Calculated properties

## PtCo2 (#227), spins tetrahedral
PBEsol results
mean nearest-neighbor separation: 2.471 Å

## TaMnNiRh (#119), on the lattice of TaMnIrRh
PBEsol results
mean nearest-neighbor separation: 2.697 Å
average nearest-neighbor distance at the 12-coordinate Ni site: 2.718 Å